When orthorhombic In2AlP3 (Cmc2_1, #36) is calculated with r2SCAN, the formation energy from the elements is -0.49 eV atom⁻¹.

We ran r2SCAN on tetragonal NiBeZn (I4mm, #107) and found that its formation energy from the elements is -0.22 eV atom⁻¹.

We ran r2SCAN on LiBiW2O8 (P2/c) and found that its formation energy from the elements is -2.17 eV atom⁻¹.

When triclinic KBa31Ti7PN32 (P1, #1) is calculated with r2SCANh, the formation energy from the elements is -0.99 eV atom⁻¹.

We ran r2SCAN on Cs20Ag2Cu8GeNb8MoTe40 (C2) and found that its formation energy from the elements is -0.80 eV atom⁻¹.

When Ta2CN2H2 (R-3m) is calculated with r2SCAN+D4, the formation energy from the elements is -0.74 eV atom⁻¹.

We ran r2SCAN on Hf2CuAl3 (P63/mmc) and found that its formation energy from the elements is -0.50 eV atom⁻¹.

We ran r2SCAN on tetragonal Sc5RhPd3Cu (P4/nmm, #129) and found that its formation energy from the elements is -0.78 eV atom⁻¹.

When monoclinic BaZn3O4 (P2_1/m, #11) is calculated with HSEsol, the formation energy from the elements is -1.82 eV atom⁻¹.

When cubic Zn2Ge3O8 (P4_332, #212) is calculated with HSE06, the formation energy from the elements is -1.68 eV atom⁻¹.

When Ni(NO3)2 (phase not stated) is measured, the formation enthalpy is -99.2 kcal/mol (298 K). We ran r2SCAN+U on Ni(NO3)2 (P21/c) and found that its formation energy from the elements is -0.59 eV atom⁻¹.

We ran r2SCAN+rVV10 on tetragonal HfGe7Se16 (P-4, #81) and found that its formation energy from the elements is -0.39 eV atom⁻¹.

When orthorhombic Y5Ge4Te (Pmmn, #59) is calculated with r2SCAN, the formation energy from the elements is -1.09 eV atom⁻¹.

We ran r2SCAN on Bi16HgZr15O56 (P1) and found that its formation energy from the elements is -2.46 eV atom⁻¹.

We ran r2SCAN+U on monoclinic nickel pyrovanadate (Ni2V2O7) (P2_1/c, #14) and found that its formation energy from the elements is -1.99 eV atom⁻¹.

When trigonal Y6C5 (P-3m1, #164) is calculated with r2SCAN+rVV10, the formation energy from the elements is -0.37 eV atom⁻¹.